First-principles data

Calculations on a surface As atom (bonded to H and 3 In; 0.3 Å below the adsorbate-free surface's top heavy atom) beside the adsorbed product of the step N2H4 → NHNH2* + H* (N2H4 dissociates at a bond to H) on bare InAs(110) surface (θ = 0.64 nm⁻²) with PBEsol ΔSCF on r2SCAN+rVV10 geometries (remark: its lab check passed, but had no case like this; the product may have lower forms) yield a core-level As 3d5/2 binding-energy shift (relative to the substrate's own line) of 0.56 eV.
Calculations on the bimolecular gas-phase insertion step SiCl2 + Nb(CH3)3Cl2 → Nb(SiCl2CH3)(CH3)2Cl2 with transition-state theory with Eckart tunneling on r2SCAN-D4//ωB97X-D3(BJ) (remark: the same calculation in ωB97M-V missed its lab check on rates; a lower saddle may exist; may be far slower at low pressure) yield a log10 of the rate constant in cm³ molecule⁻¹ s⁻¹ (100 °C, high-pressure limit) of -17.5, a log10 of the rate constant in cm³ molecule⁻¹ s⁻¹ (200 °C, high-pressure limit) of -16.9, a log10 of the rate constant in cm³ molecule⁻¹ s⁻¹ (300 °C, high-pressure limit) of -16.5 and a log10 of the rate constant in cm³ molecule⁻¹ s⁻¹ (400 °C, high-pressure limit) of -16.2.
Calculations on an O atom (bonded to 4 In at 2.13 to 2.51 Å) in amorphous In2O3 (defect-free, melt-quenched sample 7) with HSE06 on r2SCAN geometries (remark: such values missed their lab check; a learned potential made the glass) yield a quadrupole coupling C_Q of ¹⁷O of 3.46 MHz.
Calculations on an adsorbed Cr monomer at a type-B step (triangular microfacet) on Hf(0001) with transition-state theory on r2SCAN+rVV10 with PBEsol's prefactor (remark: this method missed its lab check on barriers; the slab's magnetism may be an artefact; only a scale, as the barrier is under 3 kT) yield a rate per path of hopping on the terrace (25 °C) of 5.7e+11 s⁻¹, a rate per path of hopping on the terrace (100 °C) of 7.2e+11 s⁻¹, a rate per path of hopping on the terrace (250 °C) of 9.4e+11 s⁻¹ and a rate per path of hopping on the terrace (400 °C) of 1.1e+12 s⁻¹.